We ran r2SCAN on SrInSn4 (Immm) and found that its ΔEf is -0.27 eV per atom. We ran r2SCAN on Zn2GeON2 (I-4m2) and found that its ΔEf is -0.73 eV per atom. We ran r2SCAN on Li3Lu4Mg3Ni4Bi7 (R3) and found that its ΔEf is -0.40 eV per atom. When the lithium magnesium aluminum phosphide Li5Mg2AlP4 (I-42m) is calculated with r2SCAN, the ΔEf is -0.87 eV per atom. When Sn9TiZr6Ca16N32 (C2/m) is calculated with r2SCAN, the ΔEf is -1.06 eV per atom. When Li18ZnNi3Mn4(CO3)8F18 (P-1) is calculated with r2SCAN, the ΔEf is -2.31 eV per atom. When the gallium vanadium oxide GaV12O6 (R-3) is calculated with PBEsol, the ΔEf is -1.26 eV per atom. We ran r2SCAN on intermetallic FeCoNi2 (P4/mmm) and found that its ΔEf is 0.07 eV per atom. We ran r2SCAN+rVV10 on W3Nb3HfLuO20 (Cmm2) and found that its ΔEf is -2.75 eV per atom. When NbAsO5 (P-1) is calculated with HSE06, the ΔEf is -1.89 eV per atom. We ran r2SCAN on Y2GeSe (R-3m) and found that its ΔEf is -1.63 eV per atom. We ran r2SCAN+rVV10 on BiSbTe3 (R3m) and found that its ΔEf is -0.20 eV per atom.